DFT results

compound & case & theory & remark & AIE [eV] \\
\hline
gaseous GaI & name: gallium monoiodide & r2SCAN-D4//ωB97X-D3(BJ) & not checked against measurements; the ion may have a lower form & 9.05 \\